| Crystal | Symmetry | Functional | Result |
|---|---|---|---|
| Ca3Zn3Ga8 | Immm | DFT-r2SCAN | interband part of Im ε(ω) at a photon energy of 0.5 eV 81; interband part of Im ε(ω) at a photon energy of 0.75 eV 44; interband part of Im ε(ω) at a photon energy of 1 eV 33; interband part of Im ε(ω) at a photon energy of 1.25 eV 35; interband part of Im ε(ω) at a photon energy of 1.5 eV 34; interband part of Im ε(ω) at a photon energy of 2 eV 32 |
| TaRu2P | Cmcm | DFT-r2SCAN | interband part of Im ε(ω) at a photon energy of 0.5 eV 44; interband part of Im ε(ω) at a photon energy of 0.75 eV 45; interband part of Im ε(ω) at a photon energy of 1 eV 43; interband part of Im ε(ω) at a photon energy of 1.25 eV 40; interband part of Im ε(ω) at a photon energy of 1.5 eV 38; interband part of Im ε(ω) at a photon energy of 2 eV 31 |
| HfZrAu6 | C2/m | DFT-r2SCAN | interband part of Im ε(ω) at a photon energy of 3 eV 11; interband part of Im ε(ω) at a photon energy of 5 eV 11 |
| Ag4SbSe | P4/mmm | DFT-r2SCAN | interband part of Im ε(ω) at a photon energy of 3 eV 7.5; interband part of Im ε(ω) at a photon energy of 5 eV 6.8 |
| La2IrSi3 | P6/mmm | DFT-r2SCAN | interband part of Im ε(ω) at a photon energy of 3 eV 13; interband part of Im ε(ω) at a photon energy of 5 eV 9.6 |
| Ca3Ga2Sn4 | C2/m | DFT-r2SCAN | interband part of Im ε(ω) at a photon energy of 0.5 eV 20; interband part of Im ε(ω) at a photon energy of 0.75 eV 26; interband part of Im ε(ω) at a photon energy of 1 eV 22; interband part of Im ε(ω) at a photon energy of 1.25 eV 22; interband part of Im ε(ω) at a photon energy of 1.5 eV 28; interband part of Im ε(ω) at a photon energy of 2 eV 23 |
| CuMn3O8 | R-3m | r2SCAN+U+rVV10 | interband part of Im ε(ω) at a photon energy of 3 eV 7.5; interband part of Im ε(ω) at a photon energy of 5 eV 6.5 |
| CaNiIrGa2 | I-4m2 | DFT-r2SCAN | interband part of Im ε(ω) at a photon energy of 3 eV 9.8; interband part of Im ε(ω) at a photon energy of 5 eV 4.8 |
| La3Sn | I4/mmm | DFT-r2SCAN | interband part of Im ε(ω) at a photon energy of 3 eV 13; interband part of Im ε(ω) at a photon energy of 5 eV 7.6 |
| Y3Al2Ge4 | P-1 | DFT-r2SCAN | interband part of Im ε(ω) at a photon energy of 3 eV 17; interband part of Im ε(ω) at a photon energy of 5 eV 9.6 |
| Sr3Ag2Zn2 | C2/m | DFT-r2SCAN | interband part of Im ε(ω) at a photon energy of 0.5 eV 87; interband part of Im ε(ω) at a photon energy of 0.75 eV 48; interband part of Im ε(ω) at a photon energy of 1 eV 29; interband part of Im ε(ω) at a photon energy of 1.25 eV 20; interband part of Im ε(ω) at a photon energy of 1.5 eV 14; interband part of Im ε(ω) at a photon energy of 2 eV 9.7 |
| Au2CuGe | P4/mmm | DFT-r2SCAN | interband part of Im ε(ω) at a photon energy of 3 eV 15; interband part of Im ε(ω) at a photon energy of 5 eV 5.8 |
| Ti2VGaC | P4/mmm | DFT-r2SCAN | interband part of Im ε(ω) at a photon energy of 3 eV 17; interband part of Im ε(ω) at a photon energy of 5 eV 11 |
| TiAs2 | C2/m | DFT-r2SCAN | interband part of Im ε(ω) at a photon energy of 0.5 eV 67; interband part of Im ε(ω) at a photon energy of 0.75 eV 47; interband part of Im ε(ω) at a photon energy of 1 eV 30; interband part of Im ε(ω) at a photon energy of 1.25 eV 27; interband part of Im ε(ω) at a photon energy of 1.5 eV 26; interband part of Im ε(ω) at a photon energy of 2 eV 19 |
| Ni2AuSi4 | R-3m | DFT-r2SCAN | interband part of Im ε(ω) at a photon energy of 3 eV 19; interband part of Im ε(ω) at a photon energy of 5 eV 9.1 |
| Sr2NiIrAl4 | Amm2 | DFT-r2SCAN | interband part of Im ε(ω) at a photon energy of 3 eV 8.3; interband part of Im ε(ω) at a photon energy of 5 eV 5.4 |
| YMg5In6 | Immm | DFT-r2SCAN | interband part of Im ε(ω) at a photon energy of 0.5 eV 109; interband part of Im ε(ω) at a photon energy of 0.75 eV 69; interband part of Im ε(ω) at a photon energy of 1 eV 52; interband part of Im ε(ω) at a photon energy of 1.25 eV 44; interband part of Im ε(ω) at a photon energy of 1.5 eV 30; interband part of Im ε(ω) at a photon energy of 2 eV 21 |
| Hf2Cu2Zn15 | R-3m | DFT-r2SCAN | interband part of Im ε(ω) at a photon energy of 3 eV 21; interband part of Im ε(ω) at a photon energy of 5 eV 7.5 |
| Cu6TiNbS8 | P-4m2 | DFT-r2SCAN | interband part of Im ε(ω) at a photon energy of 0.5 eV 2.0; interband part of Im ε(ω) at a photon energy of 0.75 eV 0.35; interband part of Im ε(ω) at a photon energy of 1 eV 0.45; interband part of Im ε(ω) at a photon energy of 1.25 eV 1.6; interband part of Im ε(ω) at a photon energy of 1.5 eV 0.47; interband part of Im ε(ω) at a photon energy of 2 eV 0.88 |
| Mg3ZnIn2 | P4/mmm | DFT-r2SCAN | interband part of Im ε(ω) at a photon energy of 3 eV 6.2; interband part of Im ε(ω) at a photon energy of 5 eV 1.2 |
| Sr2ZrPt4Sn3 | P-4m2 | DFT-r2SCAN | interband part of Im ε(ω) at a photon energy of 3 eV 12; interband part of Im ε(ω) at a photon energy of 5 eV 6.4 |
| Th3BSe2 | C2/m | r2SCAN+rVV10 | interband part of Im ε(ω) at a photon energy of 3 eV 7.1; interband part of Im ε(ω) at a photon energy of 5 eV 8.6 |
| ScNiPdAu | I-4m2 | DFT-r2SCAN | interband part of Im ε(ω) at a photon energy of 0.5 eV 8.8; interband part of Im ε(ω) at a photon energy of 0.75 eV 21; interband part of Im ε(ω) at a photon energy of 1 eV 27; interband part of Im ε(ω) at a photon energy of 1.25 eV 27; interband part of Im ε(ω) at a photon energy of 1.5 eV 31; interband part of Im ε(ω) at a photon energy of 2 eV 23 |
| Ba2Ag4Zn3In | P-4m2 | DFT-r2SCAN | interband part of Im ε(ω) at a photon energy of 0.5 eV 80; interband part of Im ε(ω) at a photon energy of 0.75 eV 53; interband part of Im ε(ω) at a photon energy of 1 eV 37; interband part of Im ε(ω) at a photon energy of 1.25 eV 30; interband part of Im ε(ω) at a photon energy of 1.5 eV 25; interband part of Im ε(ω) at a photon energy of 2 eV 17 |